[GGA-PBE] CuZrGe [Pnma]: bulk elastic modulus = 135 GPa
[r2SCAN+rVV10] NiCrAs [P-62m]: bulk elastic modulus = 145 GPa
[r²SCAN] Ga2PdGd [Cmcm]: bulk elastic modulus = 104 GPa
[r²SCAN] EuOs3B2 [P6/mmm]: bulk elastic modulus = 252 GPa
[r²SCAN] Au2Gd [Imma]: bulk elastic modulus = 100 GPa
[r²SCAN] IrTa3S6 [P63/mcm], no spin: bulk elastic modulus = 124 GPa
[r2SCAN+rVV10] Hg4B6O11 [C2]: bulk elastic modulus = 41 GPa
[r²SCAN] Os2Re2EuB4 [P-4]: bulk elastic modulus = 258 GPa
[r²SCAN] GdBiCr2O6 [Pmc21]: bulk elastic modulus = 196 GPa
[GGA-PBE] MgRuSn4 [I4/mcm]: bulk elastic modulus = 74 GPa
[r²SCAN] B3AsO6 [C2]: bulk elastic modulus = 58 GPa
[r²SCAN] Lu7Ir5Te8 [Amm2]: bulk elastic modulus = 73 GPa
[r²SCAN] V2TaN2 [P63/mmc]: bulk elastic modulus = 226 GPa
[r²SCAN] PdVSi [Pnma]: bulk elastic modulus = 160 GPa
[r²SCAN] TiWC2 [R-3m]: bulk elastic modulus = 324 GPa
[r²SCAN] YAgTe2 [R-3m]: bulk elastic modulus = 50 GPa